First-principles data

DFT-PBE run on orthorhombic KTiOTe in Pmm2, #25, (010) in-plane biaxial strain of -2% finished: longest distance from Ti to its first shell of neighbours = 1.916 Å, strain normal to the (010) plane = 1.722 %
DFT (LDA) run on VRuO4 in Cmmm finished: density = 6.215 g/cm³, mean distance to the nearest neighbour = 1.882 Å, lattice constant a = 6.455 Å, lattice constant b = 6.554 Å, lattice constant c = 2.729 Å, mean distance from the V site to its 6 nearest neighbours = 1.873 Å
DFT (LDA) run on trigonal ordered GaTe₀.₂₅Se₀.₅S₀.₂₅ in P3m1, #156, P3m1 chemical order, 25% hetero-pairs (remark: doubtful: it includes the strain energy of another functional's geometry) finished: energy relative to the P3m1 order with 0% unlike pairs = 0.922 meV/atom
CHGNet 0.3.0 (machine-learned potential) run on GeSi3O8 in C2/m, +1% biaxial strain in the (100) plane finished: volume = 8.5 Å³ per atom